TaCoRh in C2/m, -1.5% biaxial strain in the (001) plane, other dimensions held
functional: PBEsol
calculated band gap: 0.00 eV